First-principles data

Crystal & Space group & Theory & Result \\
\hline
Hf3FeAl4 & P4/mmm & GGA-PBEsol & density 8.818 g/cc; mean nearest-neighbour distance 2.762 Å; lattice constant a 2.952 Å; c-axis length 15.11 Å; average distance from the Hf site to its 14 nearest neighbors 3.084 Å \\
Au$_2$Al$_2$Se$_3$Te & C2, no. 5 & HSE & computed band gap 1.92 eV \\
Hf$_2$Se$_4$I$_3$Br & P1, no. 1 & HSE06+D3(BJ) & formation enthalpy -1.20 eV atom⁻¹ \\
PbSi3Ge4 & P3m1 & GGA-PBEsol & mean density of states in a window of roughly ±0.2 eV centred on E$_F$ 0.158 states/eV per atom; Hill shear modulus 33.34 GPa; Young's modulus (Voigt–Reuss–Hill average) 85.56 GPa; elastic stiffness coefficient c$_{11}$ 111.4 GPa; elastic stiffness coefficient c$_{12}$ 49.93 GPa; elastic stiffness coefficient c$_{13}$ 34.92 GPa \\